First-principles data

With RPBE, we obtain for Cu on a lattice site in α-Ti (remark: the same calculation in PBEsol missed its lab check) a relaxation volume of -5.9 Å³, a slope of the formation energy with tensile biaxial strain in the (001) plane of 54 meV/% and a slope of the formation energy with tensile strain under uniaxial stress along [100] of 16 meV/%.

Calculations on Nb vacancy migration in hexagonal NbB₂ [P6/mmm] (native-atom diffusion, not impurity diffusion) with r²SCAN yield a relaxation volume (in the lowest state) of -4.6 Å³ and a relaxation volume (at the transition state) of 2.5 Å³.

Calculations on a F–F defect pair (F(O)–Fᵢ) in c-In₂O₃ (minimum-energy configuration at every charge state) with DD-r2SCAN (remark: not checked against measurements) yield a relaxation volume (charge +1, Fermi level at the valence band top) of 8.7 Å³ and a relaxation volume (charge +1, Fermi level at the conduction band bottom) of 14.4 Å³.

With r²SCAN, we obtain for interstitial C in cubic Al₂Ca [Fd3̄m] a relaxation volume (192-site supercell) of 9.1 Å³, a distance from the defect atom to the nearest Al atom of 1.98 Å and a Bader charge of the C defect atom of -2.93 e.

With RPBE, we obtain for substitutional Sn on the Ni site in CsCl-type NiAl (remark: not checked against measurements) a relaxation volume of 15.9 Å³, a slope of the formation energy with tensile biaxial strain in the (001) plane of -102 meV/% and a slope of the formation energy with tensile strain under uniaxial stress along [100] of -31 meV/%.

Calculations on a Zr antisite on the Al site in tetragonal Al₃Zr [I4/mmm] (4d Wyckoff site of Al, ZrAl3 structure type, Pearson symbol tI16) with r²SCAN yield a relaxation volume (200-site supercell) of 11.4 Å³, a distance from the defect atom to the nearest Al atom of 2.90 Å and a Bader charge of the Zr defect atom of 0.84 e.

With DD-r2SCAN, we obtain for a Mg–vacancy defect pair (Mg(Ti)–V(O)) in anatase TiO₂ [I4₁/amd] (minimum-energy configuration at every charge state) (remark: not checked against measurements) a relaxation volume (charge 0) of 4.5 Å³, a slope of the formation energy with tensile biaxial strain in the (001) plane (charge 0) of -49 meV/%, a slope of the formation energy with tensile strain under uniaxial stress along [100] (charge 0, minimum over orientations) of -58 meV/% and a slope of the formation energy with tensile strain under uniaxial stress along [100] (charge 0, maximum over orientations) of 19 meV/%.

With r²SCAN, we obtain for a vacancy–vacancy defect pair (V(O)–V(O)) in MgO (minimum-energy configuration at every charge state) (remark: not checked against measurements) a relaxation volume (charge +1, Fermi level at the valence band top) of 4.7 Å³ and a relaxation volume (charge +1, Fermi level at the conduction band bottom) of 14.5 Å³.

Calculations on interstitial vanadium (V, which isn't a vacancy) in diamond-cubic Ge [Fd-3m] (in the lowest form on its migration path) with HSE (remark: a doubtful electronic state; the same calculation in r2SCAN missed its lab check) yield a relaxation volume (charge +1, Fermi level at the valence band top) of 12.3 Å³ and a relaxation volume (charge +1, Fermi level at the conduction band bottom) of 20.4 Å³.

Calculations on interstitial C in Ta2Si [I4/mcm] with r²SCAN yield a relaxation volume (192-site supercell) of 9.2 Å³, a distance from the defect atom to the nearest Ta atom of 2.00 Å and a Bader charge of the C defect atom of -1.60 e.

With HSE, we obtain for interstitial In in 3C-SiC (in the lowest-energy configuration along its migration path) (remark: not checked against measurements) a relaxation volume (charge +3, Fermi level at the valence band top) of 18.1 Å³ and a relaxation volume (charge +3, Fermi level at the conduction band bottom) of 16.9 Å³.

Calculations on a Si vacancy in C54 TiSi₂ with GGA-PBEsol (remark: not checked against measurements) yield a relaxation volume of -1.1 Å³, a slope of the formation energy with tensile biaxial strain in the (001) plane of 25 meV/% and a slope of the formation energy with tensile strain under uniaxial stress along [100] of -1 meV/%.

With GGA-PBEsol, we obtain for interstitial Au in zinc-blende SiGe [F-43m] (an ordered alloy, in the lowest form on its migration path) (remark: a rival form or path lies close; not checked against measurements) a relaxation volume (charge +1, Fermi level at the valence band top) of 20.0 Å³ and a relaxation volume (charge +1, Fermi level at the conduction band bottom) of 16.9 Å³.

With HSE, we obtain for Ti on a lattice site in Si (minimum-energy configuration at every charge state) a relaxation volume (charge -1, Fermi level at the valence band top) of 10.2 Å³, a relaxation volume (charge -1, Fermi level at the conduction band bottom) of 13.0 Å³, a slope of the formation energy with tensile biaxial strain in the (001) plane (charge -1, Fermi level at the valence band top, minimum over orientations) of -95 meV/%, a slope of the formation energy with tensile biaxial strain in the (001) plane (charge -1, Fermi level at the valence band top, maximum over orientations) of -46 meV/%, a slope of the formation energy with tensile strain under uniaxial stress along [110] (charge -1, Fermi level at the valence band top, minimum over orientations) of -44 meV/% and a slope of the formation energy with tensile strain under uniaxial stress along [110] (charge -1, Fermi level at the valence band top, maximum over orientations) of -21 meV/%.

Calculations on an O–O defect pair (Oᵢ–Oᵢ) in A-type La₂O₃ (minimum-energy configuration at every charge state) with DD-r2SCAN (remark: the pair may not be bound; not checked against measurements) yield a relaxation volume (charge 0) of 20.5 Å³, a slope of the formation energy with tensile biaxial strain in the (001) plane (charge 0) of -169 meV/%, a slope of the formation energy with tensile strain under uniaxial stress along [100] (charge 0, minimum over orientations) of -88 meV/% and a slope of the formation energy with tensile strain under uniaxial stress along [100] (charge 0, maximum over orientations) of 15 meV/%.

Calculations on H migration by the interstitial mechanism in Ni3Al [Pm-3m] (at the highest saddle for diffusion in three dimensions, H next to 2 Ni and 1 Al) with r²SCAN (remark: run without spin, though r2SCAN would give the crystal moments; rough, from a coarse k-mesh) yield a relaxation volume of 3.6 Å³.